DFT results

| compound | space group | theory | result |
|---|---|---|---|
| Ga2SbP2As | Pmm2, orthorhombic | TM | density of states within about 0.4 eV of the Fermi level 0.419 states/eV per atom |
| Cr2ZrTi2CN4 | Imm2, orthorhombic | MS-PBEl | computed band gap 0.00 eV |